First-principles data

Formula & Space group & Method & Computed VBM–CBM gap [eV] \\
\hline
rhombohedral PtSiCSn & R3m, no. 160 & PBE & 0.00 \\